Calculations on tetragonal GaCo2MnN in P4/mmm, no. 123 with r2SCAN yield a resistivity times mean free path along worst axis of 19.2 ×10⁻¹⁶ Ω m² and a spin polarisation of current of -10 %.